Computed values

According to DFT (r2SCAN), a near-interface Si dangling-bond defect backed by one N and two C at nitrided SiO₂ on 4H-SiC(112̄0) (0.6 Å into the 4H-SiC from interface 1, total charge 0, reaction: Si-H + NH3 → Si-NH2 + H2) (remark: one path at one site in one model; not checked against measurements) has an energy of the initial state with respect to a lone neutral passivated site and a free NH3 molecule of 0.72 eV, an energy at the top of the reaction barrier, taking the isolated uncharged passivated site plus NH3 in vacuum as zero of 4.30 eV and an energy of the final configuration relative to an isolated uncharged passivated centre and one NH3 molecule in vacuum of 0.01 eV.